When Si incorporated on the Hf sublattice paired with W incorporated on the Hf sublattice in monoclinic HfO2 [P2_1/c, monoclinic] (charge +1, spin 1/2, about C1 symmetry, nucleus: Hf with 7 O at 2.04 to 2.25 Å, 3.42 Å from the atom with the most spin) is calculated with r2SCAN on HSE06 geometries (remark: hardly checked against measurements for such a metal; the isotropic part lacks core polarization), the A_iso(¹⁷⁷Hf) is 14.3 MHz and the dipolar ¹⁷⁷Hf hyperfine coupling constant T (A∥ = a_iso + 2T) is 0.36 MHz.